Compound & System & Theory & Remark & Result \\
\hline
ZrSi$_{2}$–AlN(0001) interface & - & DFT-r2SCAN & - & interfacial energy 1.04 J/m² \\
ScZn–InGaP$_{2}$(001) interface & - & DFT-r2SCAN & - & interfacial energy -0.74 J/m² \\
tetragonal InGaSb$_{2}$(112) [zincblende (110)]/cubic Y$_{2}$O$_{3}$(110) & - & r2SCAN+rVV10 & - & work of separation W$_{sep}$ 0.53 J/m²; shortest film–substrate distance 1.87 angstrom; interface dipole 1.41 eV \\
cubic Mo(111)/rhombohedral Ti$_{2}$O$_{3}$(0001) & - & r2SCAN+rVV10 & - & work of separation W$_{sep}$ 2.79 J/m²; shortest film–substrate distance 2.15 angstrom; contact potential difference Φ(film) − Φ(substrate) 0.48 eV \\
interstitial O at the type-B NiSi$_{2}$(111)/Si(111) interface & 1.95·10¹⁴ at./cm² & DFT-HSE06 & an idealized interface; the same calculation in r2SCAN failed its lab check & energy of an interstitial in bulk Si relative to the main interface site -0.10 eV; energy at an interstitial site in the interface with respect to the main interfacial site 0.00 eV; interstitial site energy in the bulk-like region of NiSi$_{2}$, referenced to the main interfacial site 1.37 eV \\
NiAl(110) on LaAlO$_{3}$(10$\bar{1}$4) & - & r2SCAN+rVV10 with HSE06 band edges & - & electron injection barrier 1.46 eV \\
orthorhombic CaAg(010)/hexagonal CdS(10$\bar{1}$0) & - & r2SCAN+rVV10 & this method failed a lab check: work of separation & work of separation W$_{sep}$ 1.38 J/m² \\
cubic SrZrO$_{3}$(100)/trigonal Ba$_{3}$MgNb$_{2}$O$_{9}$(01$\bar{1}$1) & - & r2SCAN+rVV10 & - & work of separation W$_{sep}$ 2.86 J/m²; shortest film–substrate distance 1.97 angstrom; interface dipole -1.76 eV \\
GdB6 on H-terminated diamond(110) & - & DFT-r2SCAN & - & interfacial energy 0.73 J/m² \\
cubic Co$_{2}$FeAl(111)/cubic K$_{2}$SnCl$_{6}$(111) & - & r2SCAN+rVV10 & - & shortest film–substrate distance 2.37 angstrom; interface dipole 0.14 eV \\
P4/mmm NbRu(101) on Pna21 ZnCl2(010) & - & r2SCAN+rVV10 & this method failed a lab check: work of separation & work of separation W$_{sep}$ 1.47 J/m² \\
Cu$_{3}$Au(111) on layered boron nitride-type BN(0001) & - & r2SCAN+rVV10 with HSE06 band edges & - & electron injection barrier 3.51 eV \\
cubic Fe$_{3}$Si(111)/rhombohedral Bi$_{2}$Te$_{3}$(0001) & - & r2SCAN+rVV10 & this method failed a lab check: work of separation & work of separation W$_{sep}$ 2.19 J/m² \\
tetragonal YSi$_{2}$(101)/orthorhombic BaCu$_{2}$Se$_{2}$(001) interface & - & r2SCAN+rVV10 with HSE06 band edges & this method failed a lab check: a barrier's change between two metals on one substrate & electron injection barrier 1.06 eV; hole injection barrier 0.63 eV \\
rhombohedral AlF$_{3}$(01$\bar{1}$2)/cubic TaC(100) & - & r2SCAN+rVV10 & an idealized interface; this method failed its lab check & inverse interface capacitance (electronic response only) -2.8 m²/F; additional equivalent oxide thickness (EOT) with clamped ions -1.0 angstrom \\
monoclinic ZrO$_{2}$(111)/rhombohedral LaCuO$_{2}$(01$\bar{1}$2) & - & r2SCAN+rVV10 & - & work of separation W$_{sep}$ 1.40 J/m²; shortest film–substrate distance 2.08 angstrom; interface dipole 1.57 eV \\